DFT results

Hg2Cd2SeTe3 (Fmm2) by optPBE-vdW => compression modulus 36 GPa
Ge3Se2S (P-1) by ωB97X (remark: doubtful: it includes the strain energy of another functional's geometry) => alloy formation enthalpy from the R-3m parent compounds GeSe and GeS 0.960 meV/atom
NbNi2Ag (P4/mmm) by HSE (remark: without LO-TO splitting) => highest Γ-point phonon frequency 233 cm-1
TlAsS2 (R3m) by HSE => lowest zone-centre optic mode frequency (negative when imaginary) -87.83 cm-1
Ti2Al (Immm) by GGA-PBEsol => electron-phonon coupling constant λ 0.205, average distance an electron travels between collisions at 300 K 7.300 nm
cubic perovskite CsHgF3, -2.4% (111) biaxial strain by DFT-LDA => strain energy 4.373 meV/atom, mean in-plane stress σ∥ (positive = tensile) -1.466 GPa
Na2H2ClF3 (Pm) by r²SCAN => atomic volume 14 Å3/atom
YLuInF7 (Amm2), lattice fixed to that of LuScInF7 by HISS => calculated lowest direct band-gap energy E_dir 5.599 eV